Simulation summary

Zr3PtAl3Si2 (P-62m, no. 189) by r²SCAN → 4d-projected electron count per Zr site in the occupied bands 3.2, occupied Zr 4d band center relative to the Fermi level -2.45 eV, 5d-projected electron count per Pt site in the occupied bands 9.0, occupied Pt 5d band center relative to the Fermi level -4.84 eV, 3p-projected electron count per Al site in the occupied bands 2.2, occupied Al 3p band center relative to the Fermi level -4.15 eV
SrZn2In2 (I4/mmm) by r²SCAN → density of states at the Fermi energy 0.36 per eV per atom